Simulation summary

the (010) HgCu2GeSSe3 surface (No. 8) (8.0 Å thick film) was studied in DFT (r2SCAN), where its ionization potential equals 5.7 eV. Within DFT-PBEsol, the (10-11) TlOsO3 surface (No. 148) (9.0 Å thick film) is found to have an ionization potential of 3.8 eV.